Calculated properties

Hg₃Te₂I₂ (space group Cmm2)
functional: r2SCAN, static, by perturbation theory
static Kurtz–Perry effective NLO coefficient d_KP: 66.54 pm/V
largest static nonlinear optical coefficient d for parallel polarisations: 100.77 pm/V

ZnGa₁₀Al₂As₂Se₁₃ (space group Cm)
functional: r2SCAN, static, by perturbation theory
static Kurtz–Perry effective NLO coefficient d_KP: 34.49 pm/V
largest static nonlinear optical coefficient d for parallel polarisations: 44.54 pm/V

δ-AlO(OH) (space group Pmn2₁)
functional: r2SCAN, static, by perturbation theory
static Kurtz–Perry effective NLO coefficient d_KP: 0.49 pm/V
largest static nonlinear optical coefficient d for parallel polarisations: 0.83 pm/V

BaHg₂Te₃ (space group P6̄2m)
functional: r2SCAN, static, by perturbation theory
static Kurtz–Perry effective NLO coefficient d_KP: 80.85 pm/V
largest static nonlinear optical coefficient d for parallel polarisations: 117.16 pm/V

Ga15P5Se11 (space group Cm)
functional: r2SCAN, static, by perturbation theory
static Kurtz–Perry effective NLO coefficient d_KP: 52.48 pm/V
largest static nonlinear optical coefficient d for parallel polarisations: 102.76 pm/V

LiGa₃As₂Se₂ (space group P4̄m2)
functional: r2SCAN, static, by perturbation theory
static Kurtz–Perry effective NLO coefficient d_KP: 26.76 pm/V
largest static nonlinear optical coefficient d for parallel polarisations: 36.57 pm/V

BiVO₄ (space group R3m)
functional: r2SCAN, static, by perturbation theory
static Kurtz–Perry effective NLO coefficient d_KP: 6.16 pm/V
largest static nonlinear optical coefficient d for parallel polarisations: 8.00 pm/V

H3PO2 (space group C2)
functional: r2SCAN, static, by perturbation theory
static Kurtz–Perry effective NLO coefficient d_KP: 0.78 pm/V
largest static nonlinear optical coefficient d for parallel polarisations: 1.16 pm/V

NbO₂I (space group Ama2)
functional: r2SCAN, static, by perturbation theory
static Kurtz–Perry effective NLO coefficient d_KP: 15.87 pm/V
largest static nonlinear optical coefficient d for parallel polarisations: 34.37 pm/V

AgBiP₂Se₆ (space group R3)
functional: r2SCAN, static, by perturbation theory
static Kurtz–Perry effective NLO coefficient d_KP: 55.35 pm/V
largest static nonlinear optical coefficient d for parallel polarisations: 78.88 pm/V

NaPS2 (space group Cc)
functional: r2SCAN, static, by perturbation theory
static Kurtz–Perry effective NLO coefficient d_KP: 8.93 pm/V
largest static nonlinear optical coefficient d for parallel polarisations: 21.05 pm/V

Na₄Al₃Ge₃O₁₂Br (space group P4̄3n)
functional: r2SCAN, static, by perturbation theory
static Kurtz–Perry effective NLO coefficient d_KP: 0.59 pm/V
largest static nonlinear optical coefficient d for parallel polarisations: 0.81 pm/V